First-principles data

r²SCAN+rVV10 gives C2/c SrSiO3(11-1) on I-42m Cu2ZnGeS4(110) an ideal work of separation (W_sep) of 0.941 J m⁻², a shortest distance across the interface of 1.98 Å and a dipole potential step across the interface of -1.24 eV.

r²SCAN+rVV10 predicts that the Pmmn CuTe(001)/P63mc ZnO(10-10) interface (remark: this method failed a lab check: work of separation) has an ideal work of separation (W_sep) of 0.469 J m⁻².

r²SCAN+rVV10 predicts that the Fm-3m Xe(110)/F-43m BN(110) interface has an ideal work of separation (W_sep) of 0.161 J m⁻², a shortest distance across the interface of 3.51 Å and a dipole potential step across the interface of -0.178 eV.

r²SCAN+rVV10 predicts that the Fm-3m Yb(110)/P-4m2 CdZnTe2(100) [zincblende (110)] interface (remark: this method failed a lab check: work of separation) has an ideal work of separation (W_sep) of 1.97 J m⁻².